DFT results

Task: estimate the r2SCAN with spin–orbit coupling result for triclinic BiB₃S₆ (space group P1, #1).
Answer: valence-band spin splitting 13 meV and conduction-electron spin splitting 430 meV

Q: What does r2SCAN with spin–orbit coupling give for monoclinic Tl₂H₂S (space group C2/m, #12)?
A: The valence-band spin splitting is 0.00 meV, the spin-splitting coefficient αVB is 0.00 eV Å, the conduction-electron spin splitting is 0.00 meV and the conduction-band spin-splitting coefficient α is 0.00 eV Å.

Task: estimate the r2SCAN with spin–orbit coupling result for trigonal sodium hexafluoroplatinate(IV) (space group P321, #150).
Answer: valence-band spin splitting 13 meV and conduction-electron spin splitting 0.00 meV

Task: estimate the r2SCAN with spin–orbit coupling result for Sr2GeTe4 (space group Ama2).
Answer: valence-band spin splitting 0.00 meV, spin-splitting coefficient αVB 0.15 eV Å and conduction-electron spin splitting 0.00 meV